FePd₂Pt (space group No. 69) by PBEsol+SOC → N(E) within ~0.4 eV of E_F 1.034 states/eV per atom, highest spin magnetic moment among all atomic sites 3.189 Bohr magnetons, largest absolute orbital contribution to an atom's magnetic moment 0.084 Bohr magnetons